Within r2SCAN+rVV10, SrYAgTe2S (Cmcm, orthorhombic) is found to have a mean phonon frequency (Ag) of 87 cm-1, a mean phonon frequency (Sr) of 96 cm-1, a mean phonon frequency (Y) of 127 cm-1, a mean phonon frequency (Te) of 102 cm-1 and a mean phonon frequency (S) of 213 cm-1.
AgCrTeF2 (P4/mmm, tetragonal) was studied in r2SCAN meta-GGA, where its mean phonon frequency (Ag) equals 94 cm-1, its mean phonon frequency (Cr) equals 246 cm-1, its mean phonon frequency (Te) equals 100 cm-1 and its mean phonon frequency (F) equals 263 cm-1.
KMn(CO3)F (P-6c2, hexagonal) was studied in r2SCAN+U, where its mean phonon frequency (K) equals 131 cm-1, its mean phonon frequency (Mn) equals 194 cm-1, its mean phonon frequency (C) equals 1009 cm-1, its mean phonon frequency (O) equals 499 cm-1 and its mean phonon frequency (F) equals 210 cm-1.
Within r2SCAN+rVV10, NH4AlF4 (P4_2/mbc, tetragonal) is found to have a mean phonon frequency (N) of 633 cm-1, a mean phonon frequency (H) of 1769 cm-1, a mean phonon frequency (Al) of 468 cm-1 and a mean phonon frequency (F) of 328 cm-1.
Within r2SCAN+rVV10, BeCdSn2As4 (I-42m, tetragonal) is found to have a mean phonon frequency (Be) of 462 cm-1, a mean phonon frequency (Cd) of 106 cm-1, a mean phonon frequency (Sn) of 135 cm-1 and a mean phonon frequency (As) of 171 cm-1.
Within r2SCAN meta-GGA, CdIn2GeN4 (I-42m) is found to have a mean phonon frequency (Cd) of 123 cm-1, a mean phonon frequency (In) of 160 cm-1, a mean phonon frequency (Ge) of 269 cm-1 and a mean phonon frequency (N) of 536 cm-1.
Al2GeSe (I-42d) was studied in r2SCAN meta-GGA, where its mean phonon frequency (Al) equals 275 cm-1, its mean phonon frequency (Ge) equals 175 cm-1 and its mean phonon frequency (Se) equals 145 cm-1.
Within r2SCAN+U, BiCr3(BO3)4 (R32, rhombohedral) is found to have a mean phonon frequency (Bi) of 99 cm-1, a mean phonon frequency (Cr) of 323 cm-1, a mean phonon frequency (B) of 890 cm-1 and a mean phonon frequency (O) of 520 cm-1.
ZnTa2O6 (P321, trigonal) was studied in r2SCAN meta-GGA, where its mean phonon frequency (Zn) equals 177 cm-1, its mean phonon frequency (Ta) equals 177 cm-1 and its mean phonon frequency (O) equals 458 cm-1.
Within r2SCAN meta-GGA, BaCrTeO6 (C2, monoclinic) is found to have a mean phonon frequency (Ba) of 91 cm-1, a mean phonon frequency (Cr) of 334 cm-1, a mean phonon frequency (Te) of 243 cm-1 and a mean phonon frequency (O) of 451 cm-1.
Within r2SCAN+U, AlCrMoO6 (P4_2nm, tetragonal) is found to have a mean phonon frequency (Al) of 393 cm-1, a mean phonon frequency (Cr) of 309 cm-1, a mean phonon frequency (Mo) of 260 cm-1 and a mean phonon frequency (O) of 485 cm-1.
Within r2SCAN meta-GGA, perovskite CaIrO3 is found to have a mean phonon frequency (Ca) of 225 cm-1, a mean phonon frequency (Ir) of 180 cm-1 and a mean phonon frequency (O) of 426 cm-1.
Within r2SCAN meta-GGA, monoclinic Dy2O3 is found to have a mean phonon frequency (Dy) of 143 cm-1 and a mean phonon frequency (O) of 405 cm-1.
Within r2SCAN+U+rVV10, CoMn5O12 (C2/m) is found to have a mean phonon frequency (Co) of 341 cm-1, a mean phonon frequency (Mn) of 338 cm-1 and a mean phonon frequency (O) of 503 cm-1.
Si2BP (I-42d, tetragonal) was studied in r2SCAN meta-GGA, where its mean phonon frequency (Si) equals 365 cm-1, its mean phonon frequency (B) equals 637 cm-1 and its mean phonon frequency (P) equals 349 cm-1.
ordered HgSn0.5Si0.5As2 (I-4, tetragonal) was studied in r2SCAN+rVV10, where its mean phonon frequency equals 158 cm-1, its Debye temperature of the mean phonon frequency equals 303 K, its widest phonon gap equals 120 cm-1, its zero point energy equals 29.4 meV/atom and its isochoric specific heat at 298 K equals 0.220 J/(g K).
Sr2Co(BO3)2 (C2/m, monoclinic) was studied in r2SCAN+U, where its mean phonon frequency (Sr) equals 141 cm-1, its mean phonon frequency (Co) equals 199 cm-1, its mean phonon frequency (B) equals 895 cm-1 and its mean phonon frequency (O) equals 465 cm-1.
α-LiAlO2 (R-3m, rhombohedral) was studied in r2SCAN meta-GGA, where its mean phonon frequency (Li) equals 377 cm-1, its mean phonon frequency (Al) equals 445 cm-1 and its mean phonon frequency (O) equals 507 cm-1.
Within r2SCAN+U, MgMo2O2(PO4)2 (P-1) is found to have a mean phonon frequency (Mg) of 322 cm-1, a mean phonon frequency (Mo) of 242 cm-1, a mean phonon frequency (P) of 647 cm-1 and a mean phonon frequency (O) of 503 cm-1.
Zr6CuBi2 (P-62m, hexagonal) was studied in r2SCAN meta-GGA, where its mean phonon frequency (Zr) equals 148 cm-1, its mean phonon frequency (Cu) equals 168 cm-1 and its mean phonon frequency (Bi) equals 104 cm-1.
Within r2SCAN+U, CuCr3(PO4)4 (Pm, monoclinic) is found to have a mean phonon frequency of 502 cm-1, a Debye temperature of the mean phonon frequency of 964 K, a widest phonon gap of 169 cm-1, a zero point energy of 93.4 meV/atom and an isochoric specific heat at 298 K of 0.640 J/(g K).
Ca2NbWN5 (Cmc2_1, orthorhombic) was studied in r2SCAN meta-GGA, where its mean phonon frequency (Ca) equals 209 cm-1, its mean phonon frequency (Nb) equals 225 cm-1, its mean phonon frequency (W) equals 191 cm-1 and its mean phonon frequency (N) equals 508 cm-1.
Within r2SCAN+U, Sc2VO5 (P1, triclinic) is found to have a mean phonon frequency (Sc) of 273 cm-1, a mean phonon frequency (V) of 327 cm-1 and a mean phonon frequency (O) of 441 cm-1.
Within r2SCAN meta-GGA, B31 NiSi is found to have a mean phonon frequency (Ni) of 215 cm-1 and a mean phonon frequency (Si) of 313 cm-1.